PBEsol gives TiIrPtCo (Pmmm) a lowest zone-center optical phonon frequency (negative if imaginary) of 120.0 cm-1. PBEsol gives In4GaAl3As8 (P-4m2) a lowest zone-center optical phonon frequency (negative if imaginary) of 35.41 cm-1, an average κL at 300 K of 15.10 W/mK, a κL (⊥ c, 300 K) of 17.25 W/mK, a c-axis κ_lat at 300 K of 10.79 W/mK and an average lattice thermal conductivity of the isotopically pure crystal at 300 K of 15.13 W/mK. PET-OMat-S (machine-learned potential) predicts that Ni4Ag (R-3m) (on the lattice of Pd4Ag) has a lowest zone-center optical phonon frequency (negative if imaginary) of -41.24 cm-1. PBEsol predicts that TiNbGa6 (P4/mmm, tetragonal) has a lowest zone-center optical phonon frequency (negative if imaginary) of 90.02 cm-1, a phonon contribution to the basal-plane electrical resistivity at 300 K of 15.34 μΩ-cm, a phonon resistivity ρph parallel to c at T = 300 K of 19.03 μΩ-cm, a λe-ph of 0.132 and an electron MFP at 300 K of 16.95 nm. HSE06 gives ScGaAl2N4 (Cmmm) a lowest zone-center optical phonon frequency (negative if imaginary) of 186.6 cm-1. MACE-MPA-0 (machine-learned potential) gives CsKSbH (P3m1, trigonal) a lowest zone-center optical phonon frequency (negative if imaginary) of 46.43 cm-1. PBEsol predicts that pyrite-type SiN2 (+1% axial strain in the [111] direction) has a lowest zone-center optical phonon frequency (negative if imaginary) of 399.6 cm-1, an average ε∞ of 5.610, a n_avg (long-wavelength limit, mean over directions) of 2.369 and a birefringence Δn (ne − no) of 0.015. PET-OMAD-S (machine-learned potential) gives Na3NbS2Se2 (Fmm2, orthorhombic) a lowest zone-center optical phonon frequency (negative if imaginary) of 54.56 cm-1.